[DFT-r2SCAN] Mg3Pt2CuGa3 (P-62m) (remark: doubtful): electronic DOS in a window of about ±0.2 eV centered on the Fermi energy = 0.372 states/eV per atom
[MS2] TiIr (Cmmm, No. 65), +0.75% equibiaxial strain in (001): electronic DOS in a window of about ±0.2 eV centered on the Fermi energy = 0.648 states/eV per atom, ⟨vF⟩ = 3.580 10⁵ m/s
[r²SCAN+D3(BJ)] SrGaN (P4/nmm, No. 129), uniaxial strain ε = -2% along [100]: electronic DOS in a window of about ±0.2 eV centered on the Fermi energy = 0.167 states/eV per atom, energy relative to the unstrained structure = 2.105 meV per atom, σ (uniaxial, tension positive) = -1.850 GPa
[DFT (LDA)] CoNi2InSb (P3m1, No. 156): electronic DOS in a window of about ±0.2 eV centered on the Fermi energy = 0.734 states/eV per atom